Calculated properties

HSE06 on r²SCAN+rVV10 geometries gives 6-layer WS2 stacked AbA BcB AbA CaC AbA BcB from bottom to top (sites lettered from the bottom, anions in capitals) (remark: not checked against measurements) a share of the VBM partial charge density in layer 6 from the bottom of 3 %, an energy of the conduction band bottom at K with the top-side vacuum level set to zero of -3.899 eV, a layer 1 character of the conduction-band minimum (bottom layer = 1) of 0.00 %, a layer 2 character of the conduction-band minimum (bottom layer = 1) of 0.00 %, a layer 3 character of the conduction-band minimum (bottom layer = 1) of 0.00 % and a layer 4 character of the conduction-band minimum (bottom layer = 1) of 100 %.